Calculations on a C atom (in C2H6In; bonded to 3 H and In; one of 2 alike) of the adsorbed product of the step InMe3 → InMe2* + Me* on clean (10-10) surface of wurtzite ZnO (surface coverage 0.75 nm⁻²) with r2SCAN+rVV10 (remark: the product may have lower forms) yield a smallest bonded C–H distance of 1.09 angstrom, a longest C-H bond distance of 1.10 angstrom, a bond length d(C-In) of 2.16 angstrom and a height along the surface normal, measured from the adsorbate-free slab's topmost heavy atom of 2.6 angstrom.